Simulation summary

* low-density non-crystalline InGaZnO4 (mass density 5.24 g/cm³), O atom (bonded to 2 Ga and 1 Zn; 2.96 Å from the defect) at an O vacancy (charge 0; the missing O was bonded to 2 In and 2 Zn; nearest metals In at 1.8 Å, In at 2.2 Å, Zn at 2.5 Å and Zn at 2.6 Å): HSE06 on r2SCAN geometries (remark: such values missed their lab check; a learned potential made the glass) ¹⁷O quadrupole coupling C_Q (eQV_zz/h) 4.11 MHz
* amorphous indium gallium zinc oxide with an atomic ratio of In:Ga:Zn = 1:3:2, O atom (bonded to 3 Ga; to 3 Ga and 1 Zn without the defect; 2.51 Å from the defect) at interstitial H (charge -1; as H on metal; nearest metals Zn at 1.6 Å, Ga at 1.8 Å, Zn at 2.8 Å, Zn at 2.9 Å and Ga at 2.9 Å): HSE06 on r2SCAN geometries (remark: such values missed their lab check; a learned potential made the glass; usually not the lowest form at this charge) ¹⁷O quadrupole coupling C_Q (eQV_zz/h) 5.41 MHz